DFT results

Formula & Space group & Method & Result \\
\hline
thallium chromium bromide (Tl$_{2}$CrBr$_{4}$) & I4/mmm & r2SCAN+U+rVV10 & closest Cr–Br contact distance 2.59 Å; closest Tl–Br contact distance 3.24 Å \\
BaScAsH$_{2}$ & Cmcm & r2SCAN & closest Sc–H contact distance 2.03 Å; closest Ba–H contact distance 2.64 Å; closest Sc–As contact distance 2.78 Å \\
cesium silver hafnium sulfide (CsAgHfS$_{3}$) & P2$_{1}$/m & r2SCAN+rVV10 & closest Ag–S contact distance 2.49 Å; closest Hf–S contact distance 2.50 Å; closest Cs–S contact distance 3.44 Å \\
francium sodium gallium fluoride (Fr$_{2}$NaGa$_{3}$F$_{12}$) & R$\bar{3}$m & r2SCAN & closest Ga–F contact distance 1.83 Å; closest Na–F contact distance 2.27 Å; closest Fr–F contact distance 3.13 Å \\
scandium iron boride (ScFe$_{4}$B) & P6/mmm & r2SCAN & closest Fe–B contact distance 2.07 Å; shortest Fe–Fe bond length 2.45 Å; closest Sc–B contact distance 2.86 Å; closest Sc–Fe contact distance 2.86 Å \\
C$_{6}$H$_{14}$N$_{4}$O$_{2}$ & C2/c & r2SCAN+rVV10 & closest H–N contact distance 1.01 Å; closest C–H contact distance 1.09 Å; closest C–O contact distance 1.26 Å \\
CmOI & P4/nmm & r2SCAN+rVV10 & closest curium–oxygen separation 2.32 Å; closest curium–iodine separation 3.39 Å \\
thallium actinium neptunium sulfide (Tl$_{2}$Ac$_{2}$NpS$_{6}$) & C2/m & r2SCAN+rVV10 & closest Np–S contact distance 2.72 Å; closest Ac–S contact distance 2.96 Å; closest Tl–S contact distance 3.17 Å \\